DFT results

compound, space group, functional, result, expt.
SrZn2Si2, I4/mmm, DFT-r2SCAN, density 4.80 g cm⁻³; energy above the lowest-energy combination of other phases -15 meV per atom; cohesive energy of the solid 3.18 eV per atom; density of states at the Fermi level 0.16 per eV per atom, -
PtSbAs, P213, DFT-r2SCAN, density 10.61 g cm⁻³; energy above the lowest-energy combination of other phases 19 meV per atom; cohesive energy of the solid 4.22 eV per atom, -
zinc molybdenum oxide, C2/m, DFT-r2SCAN, density 4.66 g cm⁻³; energy above the lowest-energy combination of other phases 14 meV per atom; cohesive energy of the solid 5.05 eV per atom, ZnMoO4 (P-1): density 4.34 g/cm³
Ta2CS2, P321, r2SCAN+rVV10, density 8.92 g cm⁻³; energy above the lowest-energy combination of other phases 9 meV per atom; cohesive energy of the solid 7.20 eV per atom; density of states at the Fermi level 0.03 per eV per atom, -
ordered TlGaSe1.5S0.5, C2/c, DFT-r2SCAN, density 6.12 g cm⁻³; energy above the lowest-energy combination of other phases 7 meV per atom; cohesive energy of the solid 3.26 eV per atom, -
Li2La6Y2Si6O24(O2), P-1, DFT-r2SCAN, density 4.90 g cm⁻³; energy above the lowest-energy combination of other phases 28 meV per atom; cohesive energy of the solid 6.61 eV per atom, -
Ti4W6O25, Cmcm, DFT-r2SCAN, density 4.72 g cm⁻³; energy above the lowest-energy combination of other phases 69 meV per atom; cohesive energy of the solid 6.52 eV per atom, -
Rb2V40Sb11Se4Br2, Imm2, r2SCAN+rVV10, density 6.66 g cm⁻³; energy above the lowest-energy combination of other phases 74 meV per atom; cohesive energy of the solid 4.56 eV per atom; density of states at the Fermi level 0.44 per eV per atom, -
ordered Ba0.25Sr2.75Fe2O6, C2/m, DFT-r2SCAN, density 5.24 g cm⁻³; energy above the lowest-energy combination of other phases 11 meV per atom; cohesive energy of the solid 5.40 eV per atom, -
VBO4, I-4, DFT-r2SCAN, density 2.49 g cm⁻³; energy above the lowest-energy combination of other phases 17 meV per atom; cohesive energy of the solid 6.19 eV per atom, -
Nb2AlSiAs2, P-4m2, DFT-r2SCAN, density 6.45 g cm⁻³; energy above the lowest-energy combination of other phases 130 meV per atom; cohesive energy of the solid 5.04 eV per atom; density of states at the Fermi level 0.36 per eV per atom, -
AgScTe2, I-42d, r2SCAN+rVV10, density 5.05 g cm⁻³; cohesive energy of the solid 3.82 eV per atom, -